Calculated properties

NaCuF3(100) surface (#62), 8.3 Å slab; PBEsol; magnetic moment 0.2 μB/atom
Ruddlesden-Popper Sr3Fe2O6(101) surface, 7.5 Å slab; HSEsol (remark: not the ground state); magnetic moment 0.9 μB/atom